| Compound | Space group | System | Theory | Remark | Result | experiment |
|---|---|---|---|---|---|---|
| Ti$_2$SiGe | C2/m | (010) face, slab thickness = 7.3 Å | PW91 | doubtful: it includes the strain energy of another functional's geometry | specific surface energy 1.5 J/m2 | - |
| K2NiF4-type Ba$_2$ZrO$_4$ | - | - | DFT-PBE | - | calculated VBM–CBM gap 3.1 eV | - |
| hexagonal GaTe | P63/mmc | sheet, 1 layer | PBEsol+D3(BJ) | - | E$_{vac}$ − E$_{VBM}$ 5.1 eV | GaTe (C2/m): ionisation energy = 4.95 eV |
| Ba$_2$Ca$_2$HfTi$_3$O$_{12}$ | P-4 | - | PBE+U | doubtful | effective mass of electrons 0.83 m₀ | - |
| NbGe2 | P6222 | - | r2SCAN+rVV10 | doubtful: it includes the strain energy of another functional's geometry | E$_f$ -0.4 eV atom⁻¹ | formation enthalpy = -87.1 kJ/mol (hexagonal, 298 K, derived from disproportionation temperature and thermodynamic data) |
| Hf$_6$CN$_5$ | C2/m | (100) face, slab thickness = 13.5 Å | AM05 | - | work function 2.0 eV | - |
| Hg$_4$Zn$_6$Te$_5$SSe$_4$ | Pm | - | Stillinger-Weber (force field) | - | shear modulus (VRH average) 20.57 GPa; Young's modulus (Voigt–Reuss–Hill average) 55.30 GPa; highest Gamma-point phonon wavenumber of the calculated cell 403.4 cm-1; formation energy referenced to the R3m phases of Hg$_2$Zn$_3$S$_3$Se$_2$ and Hg$_2$Zn$_3$Te$_3$Se$_2$ 4.058 meV per atom | - |
| YB$_6$ | Pm-3m | - | DFT-r2SCAN | - | D(E) averaged from about 0.4 eV below to about 0.4 eV above E$_F$ 0.113 states/eV per atom | - |
| ZrTe$_2$ | P-3m1 | - | DFT-PBE | - | calculated VBM–CBM gap 0.0 eV | - |
| Bi$_2$Te$_3$ | R-3m | 2D sheet, 3L | r2SCAN+D3(BJ) | - | conduction band minimum below the vacuum level 4.4 eV | Bi2Te3 (R-3m): electron affinity = 5.2 eV |
| SiGe | P63mc | Pb substituting for Ge (site 1 of 2), 1 in 16 | DFT (LDA) | doubtful: it includes the strain energy of another functional's geometry | energy of substitution 1.1 eV | - |
| LiSc | P4/nmm | (100) face, slab thickness = 9.6 Å | DFT-PBEsol | - | work function 3.1 eV | - |
| PbBr2 | P42/mnm | (100) surface, 14.1 Å film | DFT-PBEsol | - | E$_{vac}$ − E$_{VBM}$ 6.5 eV | - |
| SrCa$_2$F$_6$ | I4/mmm | (100) face, slab thickness = 3.9 Å | HSE06@PBE | - | calculated E$_g$^dir 7.940 eV | - |
| TaNb$_3$N$_4$ | P-6m2 | substitutional S impurity at the N site (next to 6 Nb), substitution level 1/16 | vdW-DF-cx | - | D(E) averaged from about 0.4 eV below to about 0.4 eV above E$_F$ 0.111 states/eV per atom | - |
| Mg$_2$Cd$_2$Se$_3$Te | Pmm2 | neutral interstitial O atom, 32-atom supercell, elemental reference states | MACE-MPA-0 (machine-learned potential) | doubtful | ΔE$_f$ -1.4 eV | - |